Y3ScS6 (No. 11); r2SCAN; shear modulus G: 39.6 GPa; Young's modulus: 102 GPa; negative ratio of transverse to axial strain: 0.29; density ρ: 3.77 g/cm3; bulk modulus B: 80.0 GPa; universal anisotropy: 0.20
Sr2Ir2Ga3 (No. 12); r2SCAN; reflectance dip wavelength: 450 nm; reflectivity at the dip: 38 %